{"compound": "rhombohedral Rb2AuCl (rubidium gold chloride)", "space_group": "No. 166", "system": "sulfur at the chlorine position, 1 of 7 replaced", "method": "LDA", "substitutional energy [eV]": 3.53}
{"compound": "orthorhombic GaAl3P2As2", "space_group": "No. 35", "system": "germanium at the gallium position, 1 of 4 replaced", "method": "HSE06", "remark": "doubtful: it includes the strain energy of another functional's geometry", "substitutional energy [eV]": 1.90}